Calculated properties

BaSrCuO3 (Imm2, #44) | SevenNet-l3i5 (machine-learned potential) | mean atomic volume: 16 Å³/atom
W2As2IBr (Pm, #6) | r2SCAN | electronic density of states near the Fermi level (within about 0.4 eV): 0.449 states/eV per atom
GePb3C3Sn (P3m1), (11-20) surface, 5.9 Å film | r2SCAN+rVV10 (remark: doubtful: it includes the strain energy of another functional's geometry) | surface energy per unit area: 0.4 J m-2
Si2GeSn (P3m1, #156), (11-20) slab, 4.1 Å film, hydrogen-capped | PBE | electron affinity (EA): 2.8 eV
Ge3Sn (P3m1), (11-20) surface, 6.2 Å film, hydrogen-capped | PBEsol | surface energy γ relative to the bulk crystal and gas-phase H2: 0.327 J m-2
Hf8C5 (R-3m, #166), Zr dopant on a Hf site (ZrHf) (3-fold site), 12.5% Zr | TPSS | electronic density of states near the Fermi level (within about 0.4 eV): 0.415 states/eV per atom
SnSi2Ge3 (Pmn21, #31) | PBE | ΔE_f: 0.1 eV atom⁻¹
Ni2Ge (Pnma), (001) surface, 7.3 Å film | PET-OMat-S (machine-learned potential) | surface energy per unit area: 1.6 J m-2
CSi7 (P-4m2, #115), N dopant on a C site (NC), 1 in 4 | PBEsol (remark: doubtful) | substitution energy: -0.8 eV
α-MoGe2 | r2SCAN | electronic density of states near the Fermi level (within about 0.4 eV): 0.120 states/eV per atom
Sn3SiGe4 (P-43m, #215) | LDA | K_0: 61 GPa
Al7P2As5 (R3m), Sn substituting for As (site 4 of 5), 1 in 15 | PBE (remark: doubtful: the moment doesn't fit the electron count, so bands are partly filled on this k-mesh) | total magnetic moment per cell: 0.556 Bohr magnetons | maximum atom-resolved spin moment: 0.059 Bohr magnetons